DFT results

[r2SCAN meta-GGA] CaZnO2 (P3121), (10-10) surface, 6.3 Å film: CBM depth below vacuum = 2.17 eV
[HSE06 hybrid DFT] AuNi5Te8 (I-4m2), point defect V_Ni^× (6-fold site), 28-atom supercell, elemental reference states (remark: doubtful: it includes the strain energy of another functional's geometry): E_f = 1.68 eV
[DFT (PBEsol)] SrMgAlSn2 (I-4m2), point defect Sn_i^×, 45-atom supercell, elemental reference states: E_f = 1.53 eV
[rVV10] TiSn4Se10 (P-3m1), Sb substituting for Se (site 3 of 5), 2.5% Sb: computed E_gap (HOMO-LUMO) = 0.000 eV
[HSE06 hybrid DFT] Rb3CoH6 (Fm-3m), (110) surface, 8.9 Å film: surface formation energy = 0.39 J/m2
[PET-OMat-S (machine-learned potential)] Ba2In (Pnma): formation energy = -0.32 eV per atom
[DFT (PBEsol)] Mg5Zn (R32), Al substituting for Zn, 1 in 8: DOS near E_F (about ±0.4 eV) = 0.349 states/eV per atom
[HSE06 hybrid DFT] Ti3GeO8 (P-4m2), point defect O_i^×, 48-atom supercell: computed largest spacing between adjacent energy levels near the Fermi level = 3.889 eV, computed E_gap (HOMO-LUMO) = 3.889 eV
[r2SCAN+SOC] Rh6Al2B (Fm-3m), Sn substituting for Al, 1 in 8: DOS near E_F (about ±0.4 eV) = 0.694 states/eV per atom
[r2SCAN meta-GGA] Ba2Al (110) surface (C2/m), 8.8 Å thick (remark: doubtful: a label or description may not fit the structure that was computed): electron work function = 2.23 eV
[PET-OMat-S (machine-learned potential)] W3Ru3Pt2 (Pmmm), point defect Ru_W^× (next to 4 Pt, 4 Ru and 4 W), 32-atom supercell, elemental reference states: E_f = -0.06 eV
[DFT (PBEsol)] TiCrC (R3m): formation energy = -0.40 eV per atom
[BEEF-vdW] Mg3Cu8In (P3m1), point defect Sn_Mg (next to 12 Cu, 1 In and 3 Mg), sublattice concentration 1/9 (remark: doubtful: it includes the strain energy of another functional's geometry): ΔE_sub = 0.33 eV
[r2SCAN meta-GGA] Hf6Al2N (Fm-3m), (111) surface, 15.0 Å film: mean NN distance = 2.405 angstrom, film thickness measured between the outermost atomic centers = 12.65 angstrom, shortest interatomic distance = 2.176 angstrom
[HSE06 hybrid DFT] IrRhZnAl (110) surface (F-43m), 6.3 Å thick (remark: doubtful: it includes the strain energy of another functional's geometry): surface formation energy = 2.24 J/m2
[DFT (PBEsol)] CV2 (P-3m1), point defect S_C, sublattice concentration 1/9: DOS near E_F (about ±0.4 eV) = 0.634 states/eV per atom
[HSE06 hybrid DFT] scheelite-type barium molybdate, point defect Co_Mo, sublattice concentration 1/4: length of lattice vector a = 5.570 angstrom, unit-cell edge length c = 12.89 angstrom, mean distance between the dopant and its 4 nearest neighbours = 1.659 angstrom, volumetric strain based on volume per atom = -1.162 %
[r2SCAN meta-GGA] AgSbTe2 (C2/m), (010) surface, 4.3 Å film: surface formation energy = 0.21 J/m2
[DFT (PBEsol)] RbSrCl3 (001) surface (Pnma), 11.4 Å thick: CBM depth below vacuum = 2.06 eV
[rev-vdW-DF2] Co3Si (P63/mmc), Sn substituting for Si, 1 in 6: DOS near E_F (about ±0.4 eV) = 1.397 states/eV per atom, spin polarization near E_F = -47.99 %, total spin moment per cell = 17.75 μB, maximum local spin moment = 1.120 μB
[MACE-MPA-0 (machine-learned potential)] NbAu4Ag (P4/mmm), (110) surface, 6.1 Å film: surface formation energy = 1.16 J/m2
[DFT (PBEsol)] CsAg2Br2Cl (Ama2): cell volume per atom = 31.8 A^3/atom
[HSEsol] Y3Au2Zn (P4/mmm), (110) surface, 7.5 Å film (remark: doubtful): DOS near E_F (about ±0.2 eV) = 0.772 states/eV per atom
[HSEsol] ZrTiPdIn (110) surface (P4mm), 12.8 Å thick (remark: doubtful: it includes the strain energy of another functional's geometry): surface formation energy = 1.52 J/m2
[HSE06 hybrid DFT] Al3PSb2 (Pm), point defect V_Sb^× (site 2 of 4), 48-atom supercell, elemental reference states (remark: doubtful: it includes the strain energy of another functional's geometry): E_f = 3.75 eV
[vdW-DF3-opt1] InAl3P3As (R3m), neutral P vacancy (next to 1 Al and 3 In), 32-atom cell, from the pure elements (remark: doubtful): E_f = 2.30 eV
[r2SCAN+SOC] HfZrTa2Si2 (100) surface (I4mm), 7.6 Å thick: DOS near E_F (about ±0.2 eV) = 0.896 states/eV per atom
[rVV10] UAu2 (P6/mmm), (10-10) surface, 4.1 Å film (remark: not the ground state): electron work function = 4.97 eV
[r2SCAN+SOC] Ge5Si4C (Imm2), point defect V_Si^× (site 2 of 4), 50-atom supercell (remark: doubtful: the average over energy may be far from the value at the Fermi level itself, and can even change the other way): DOS near E_F (about ±0.4 eV) = 0.088 states/eV per atom
[r2SCAN meta-GGA] MgCdHgS3 (Imm2), (010) surface, 6.2 Å film: E_vac − E_VBM = 5.94 eV
[r2SCAN meta-GGA] LaCoBC (Cc): D_calc = 6.437 g/cm³, mean NN distance = 1.911 angstrom, length of lattice vector a = 5.574 angstrom, length of lattice vector b = 5.592 angstrom, unit-cell edge length c = 7.467 angstrom, interaxial angle β in the conventional cell = 102.0 °
[DFT-LDA] Pb4SnS4Se (010) surface (Cm), 8.4 Å thick (remark: doubtful: it includes the strain energy of another functional's geometry): surface formation energy = 0.51 J/m2